When Zn(C3H2O4)2(H2O)²⁻ (aq) (trigonal bipyramidal, singlet, ligand bound by 4 carboxyl O; ligand, in any protonation state: malonate) is calculated with B3LYP-D4/C-PCM with no outer waters, the largest harmonic vibrational wave number ν̃ is 3830 1/cm.
When aqueous [As(C2H3O2)(OH)2] (trigonal pyramidal, singlet, ligand bound by 1 carboxyl O; ligand, in any protonation state: acetate) is calculated with B3LYP-D4/C-PCM with no outer waters, the largest harmonic vibrational wave number ν̃ is 3752 1/cm.
We ran B3LYP-D4/C-PCM with no outer waters on Cu(C6H6NO6)(H2O)²⁻ (aq) (roughly tetrahedral, singlet, ligand bound by 1 amine N and 2 carboxyl O; ligand, in any protonation state: nitrilotriacetate) and found that its largest harmonic vibrational wave number ν̃ is 3812 1/cm.
We ran B3LYP-D4/C-PCM with no outer waters on [Co(C2H7NO)2(H2O)2]²⁺(aq) (octahedral, quartet, ligand bound by 2 alcohol OH and 2 amine N, protonated at coordinated alcohol O ×2; ligand, in any protonation state: ethanolamine) and found that its largest harmonic vibrational wave number ν̃ is 3829 1/cm.